Computed values

Crystal & Space group & Method & Remark & Magnetic moment [Bohr magnetons per atom] \\
\hline
cubic TiV & #221 & DFT (PBE) & - & 0.0 \\
tetragonal Li2MnSe2 & #111 & r2SCAN+rVV10 & - & 0.0 \\
FeRe2O8 & P21 & r2SCAN+U & the magnetic order is undecided & 0.0 \\
trigonal NaTi6Cl16 & #164 & r2SCAN+rVV10 & the magnetic order is undecided & 0.1 \\
rhombohedral TiPO3F3 & #146 & r2SCAN+rVV10 & - & 0.0 \\
cubic LiYPtSn & #216 & DFT (PBE) & - & 0.0 \\
rhombohedral Li2CdPb & #166 & r2SCAN meta-GGA & - & 0.0 \\
cubic GdAuTl & #216 & r2SCAN meta-GGA & - & 2.6 \\
hexagonal lanthanum metaborate & #173 & r2SCAN meta-GGA & - & 0.0 \\
Ni2BeGe2 & Pnma & r2SCAN meta-GGA & - & 0.0 \\
tetragonal potassium tetraiodoaurate(III) & #140 & HSE06 hybrid DFT & - & 0.0 \\
trigonal BiSiTe3 & #162 & r2SCAN+rVV10 & - & 0.0 \\
orthorhombic La3Re5Si7 & #25 & r2SCAN meta-GGA & - & 0.0 \\
orthorhombic NdRuB2 & #62 & DFT (PBE) & 4f moments left out & 0.0 \\
cubic IrZn2In & #225 & r2SCAN meta-GGA & - & 0.0 \\
KCuMnS2 & Imma & DFT (PBE) & - & 0.0 \\
tetragonal K2MnSiSe4 & #121 & r2SCAN meta-GGA & - & 0.0 \\
monoclinic Ni3SnP6 & #10 & r2SCAN meta-GGA & - & 0.0 \\
LiClO4·H2O & C2 & r2SCAN+rVV10 & - & 0.0 \\
tetragonal YRe2Si2C & #123 & r2SCAN meta-GGA & - & 0.0 \\
PdTiF8 & Imm2 & DFT (PBE) & - & 0.0 \\
monoclinic LiSr2SiO4F & #11 & r2SCAN meta-GGA & - & 0.0 \\
gamma-phosphorus(V) nitride & - & DFT (PBE) & - & 0.0 \\
ScAsO4 & P4/nbm & r2SCAN meta-GGA & - & 0.0 \\